First-principles data

| formula | space group | system | method | remark | result |
|---|---|---|---|---|---|
| O8SnTi3 | P2, #3 | +1.5% strain along the [100] axis, no transverse cell relaxation | r²SCANh | - | calculated band gap 3.7 eV |
| PbZn4SSe4 | R3m | - | r²SCAN | - | density of states within about 0.2 eV of the Fermi level 0.079 states/eV per atom |
| Cu2ZnO4 | I41/a | +2.4% biaxial strain in the (001) plane | PET-MAD-S 1.6 (machine-learned potential) | - | energy relative to the unstrained cell 9.422 meV/atom; mean in-plane stress, positive in tension 6.161 GPa |
| Pd2Si3Ge | Pn-3m | - | HSE | doubtful: it includes the strain energy of another functional's geometry | formation energy -0.2 eV per atom |
| Hf2Se6Ti | C2/m, #12 | uniaxial strain ∥ [010]: -1% | r²SCAN+D3(BJ) | - | volume 24 Å³ per atom |
| Ca2Cu6P5 | I4/mmm, #139 | (001)-plane biaxial strain: -0.8% | r²SCAN+D3(BJ) | - | density of states within about 0.4 eV of the Fermi level 0.190 states/eV per atom |
| Ta4FeP | P4/mcc | +2.4% biaxial strain in the (001) plane | GGA-PBEsol | - | reflectance at 589 nm 57.10 %; refractive index at 193 nm 1.838 |
| CdPtSn | F-43m | - | RPA@r²SCAN | - | formation energy -0.4 eV per atom |
| ScCrO4 | I41/amd | started as Fddd | MS-B86bl | - | density of states within about 0.4 eV of the Fermi level 0.325 states/eV per atom; spin polarisation near the Fermi level 99.90 %; largest spin moment on one atom 0.999 μB; energy relative to the I41/amd structure 0.000 meV/atom |
| CoNi2Cu2 | Imm2 | on the lattice of RuNi2Cu2 | GGA-PBEsol | - | calculated band gap 0.0 eV |
| Cu3AgZn2Si2Te8 | C2 | -0.5% biaxial strain in the (010) plane | r²SCAN | - | volume 27 Å³ per atom |
| ordered Cs0.5K0.5HCl2 | I422, #97 | same cell size and shape as CsKH2Br4 | r²SCAN | - | mean electron effective mass 0.47 electron masses |
| Pb2Hg2ZnTe5 | I-4m2 | - | r²SCAN | - | calculated band gap 0.7 eV |
| AuMn3Nb2 | P63/mmc, #194 | - | GGA-PBEsol | - | bulk modulus 248 GPa |
| wolframite indium tantalate | - | (010)-plane biaxial strain: +1% | WC | - | calculated smallest direct gap 3.668 eV |
| LaO4W | Cmmm, #65 | - | GGA-PBEsol | without LO-TO splitting | highest zone-center phonon frequency 790 cm⁻¹ |